With ωB97M-V//ωB97X-D3(BJ), we obtain for the gas-phase dissociative electron attachment e⁻ + Pt(NH2)(acac) → Pt(acac) + NH2⁻ (acac: acetylacetonato) (remark: not checked against measurements) a thermochemical threshold energy at 0 K of 2.83 eV.
With HSE06 on r2SCAN geometries, we obtain for a Zn atom (neighbours O at 1.98, 1.99 and 2.08 Å; H at 1.62 Å; nearest metal Zn at 2.73 Å; 1.62 Å from the defect) at an O vacancy holding two H (charge 0; as two H on metals; the missing O was bonded to 2 In and 2 Zn; nearest metals Zn at 2.0 Å, In at 2.1 Å, Zn at 2.5 Å, In at 2.7 Å and In at 3.4 Å) in amorphous In-Zn-O with In:Zn = 1:1 (remark: such values missed their lab check; a learned potential made the glass; the structure isn't a minimum in HSE06) a quadrupole coupling C_Q of ⁶⁷Zn of -19.3 MHz and a field-gradient asymmetry η of 0.65.
Calculations on Zn-substituted GaAlAs$_2$ (P-4m2, 6.25% of Al atoms replaced, dopant density 6.8×10²⁰ cm⁻³) (periodically doped ordered alloy, neutral impurities, r2SCAN cell parameters from before doping, excluding SOC) with DFT (r2SCAN) (remark: the same calculation in HSE06 missed its lab check) yield an optical effective mass along c (undoped host with as many holes in rigid bands) of 0.482 m_e and an optical effective mass perpendicular to c (undoped host with as many holes in rigid bands) of 0.485 m_e.
With harmonic transition-state theory on RPBE//rev-vdW-DF2, we obtain for the reaction (CH3)2NNH2* → CH3N(CH2)NH2* + H* on Mo(110) precovered with 5.3 I per nm² (1.12 nm² cell) (remark: the barrier may be too high, as the path starts above the reactants' lowest state; may be too fast, as any rise to the separated fragments isn't counted; the reactant is unbound in this method, so this means little) a log10 of the forward rate constant in s⁻¹ (200 °C) of -1.5, a log10 of the forward rate constant in s⁻¹ (300 °C) of 0.8 and a log10 of the forward rate constant in s⁻¹ (400 °C) of 2.5.
With DFT (r2SCAN), we obtain for a Ga atom (bonded to 5 O; to 6 O without the defect; 2.31 Å from the defect) at an O vacancy (charge 0; the missing O was bonded to 3 Ga; nearest metals Ga at 1.6 Å, Ga at 1.7 Å, Ga at 2.3 Å, Ga at 2.9 Å and Ga at 3.1 Å) in amorphous In-Ga-O with In:Ga = 1:2 (remark: not checked against measurements; a learned potential made the glass; with the core hole its sign may differ) an initial-state Ga 1s binding-energy shift (relative to its element's mean in the defect-free film) of 0.33 eV and an initial-state Ga 1s binding-energy shift (relative to the same atom without the defect) of 0.26 eV.
With ωB97M-V without VV10//ωB97X-D3(BJ), we obtain for gaseous Ru(NH2)(hfac)(CO)2 (name: amidodicarbonyl(hexafluoroacetylacetonato)ruthenium) (remark: not checked against measurements) a mean static electronic polarizability of 22.5 Å³.
Calculations on a shorted capacitor of polar (Pca21) Hf0.5Zr0.5O2 (111) between Ir(111) electrodes (6 cation planes thick, ordered alloy, fcc Ir strained to fit the film, abrupt single-domain model, polarization counted from cubic fluorite, with 1/2 O added for each outermost cation at its top interface, polarized away from the top interface) with LDA on r2SCAN+rVV10 geometries (remark: not checked against measurements) yield a shift of the top interface's electron barrier from the stoichiometric interface's of 0.68 eV.
Calculations on the aqueous equilibrium [Fe(H2O)6]³⁺ + C6H18N4 ⇌ [Fe(C6H19N4)(OH)(H2O)2]³⁺ + 3 H2O (ligand, in any protonation state: triethylenetetramine) with ωB97M-V/C-PCM//B3LYP-D4 with no outer waters (remark: the same calculation in ωB97M-V/SMD missed its lab check) yield a log10 of the binding constant at 25 °C of 44.1.
Calculations on one impact of a neutral 25 eV Ar atom on bare ($\bar{1}$11)-oriented monoclinic HfO$_2$ surface (incidence angle 30° to the normal, impact parameters 1.97 Å (O, 1.0 Å below the top) and 0.48 Å (Hf, 1.5 Å below the top), 0 K, depth zero at the highest host atom, positive inward, negative outward) with r2SCAN molecular dynamics (remark: one trajectory, not a mean) yield a kinetic energy of the projectile (at 1.2 fs) of 25.02 eV, a kinetic energy of the projectile (at 7.1 fs) of 25.03 eV, a kinetic energy of the projectile (at 13 fs) of 24.99 eV, a kinetic energy of the projectile (at 18.9 fs) of 24.78 eV, a kinetic energy of the projectile (at 24.9 fs) of 23.98 eV and a kinetic energy of the projectile (at 30.9 fs) of 19.84 eV.
Calculations on the reaction Hf-O + CH3OH → Hf-OCH3 + H-O of one molecule with one Hf-O bond in HfSiO$_4$ with an amorphous structure (one representative scissile bond (2.11 Å), attacked Hf centre bound to 6 O, leaving-group O bound to 1 Si and 2 Hf at 92° and 135° to the scissile bond) with transition-state theory on r2SCAN+rVV10 (remark: not checked against measurements; a learned potential made the glass; other bonds change too; may be several orders of magnitude too high; the search is unsure in glasses with a metal; the attacked bond doesn't fully break; no tunnelling or back reaction) yield a log10 of the rate constant in s⁻¹ (once the molecule is beside the bond, 25 °C) of -4.7 and a log10 of the rate per bond in s⁻¹ (in equilibrium with the gas at 1 bar, 25 °C) of -21.7.
With r2SCAN+rVV10 on r2SCAN geometries, we obtain for one impact of a neutral 5 eV O atom on F-bearing amorphous SiO$_2$, rearranged (impacting along the normal, in-plane distances 0.56 Å from F (1.4 Å below the top) and 0.92 Å from Si (2.3 Å below the top), at 0 K, when the force on the projectile peaks) (remark: not checked against measurements; one trajectory, not a mean; a learned potential made the glass) a potential energy (relative to the slab at rest and the projectile far away) of 3.51 eV.
Calculations on an interstitial F atom adjacent to Sc incorporated on the Ga sublattice in wurtzite gallium(III) nitride (charge 0, spin 1/2, about Cs symmetry, nucleus: Ga with 4 N at 1.89 to 1.96 Å, 1.89 Å from the atom with the most spin) with hybrid DFT (HSE06) (remark: this charge is never the stable one; the isotropic part lacks core polarization) yield an isotropic ⁶⁹Ga hyperfine coupling a of -103 MHz and an axial ⁶⁹Ga hyperfine coupling b (A∥ = a + 2b) of 2.86 MHz.